We ran HSE06 on Mg on Hf's site next to a vacancy of O in HfO2 (Pca21) (charge +1, spin 1/2, on the O site with 3 Hf at a mean 2.10 Å, about C1 symmetry) (remark: this charge is never the stable one; the electron may be partly the host's own) and found that its total net spin on hafnium atoms is -0.03 electrons, its total net spin on magnesium atoms is 0.00 electrons and its total net spin on oxygen atoms is 1.03 electrons. We ran HSE06 on tantalum on the hafnium site (TaHf) in ordered Hf₀.₅Zr₀.₅O₂ (Pc) (ferroelectric orthorhombic phase with alternating (001) planes of Hf and Zr, q = 0, S = 1/2, near-C1 symmetry) and found that its total net spin on hafnium atoms is 0.01 electrons, its total net spin on oxygen atoms is 0.23 electrons, its total net spin on tantalum atoms is 0.70 electrons and its total net spin on zirconium atoms is 0.07 electrons.